At the r2SCAN+rVV10, from the Fermi surface level, Cs₆Ba₂Pd (space group P3̄m1, No. 164) shows an average plasma frequency of 2.33 eV.